{"formula": "bare Mo(110)", "case": "C atom (in C2H6Al; bonded to 3 H and Al, and to Mo of the surface) of the adsorbed product of the step AlMe3 → AlMe2* + Me*, coverage 0.89 per nm²", "xc": "r2SCAN ΔSCF on r2SCAN+rVV10 geometries", "remark": "its lab check passed, but had no case like this; the product may have lower forms", "core-level C 1s binding energy (from the Fermi level, calibrated to one measured line) [eV]": 283.45}
{"formula": "hydroxylated (1̄11) surface of monoclinic HfO₂ with 2.3 terminal and 2.3 bridging OH groups per nm²", "case": "C atom (bonded to 3 H and C) of intact adsorbed Si(nPr)Cl3, coverage 0.76 per nm²", "xc": "r2SCAN ΔSCF on r2SCAN+rVV10 geometries", "remark": "its lab check passed, but had no case like this; at best metastable, as a reacted form is lower", "core-level C 1s binding energy (from the vacuum level of the adsorbate-free surface, calibrated to one measured line) [eV]": 289.92}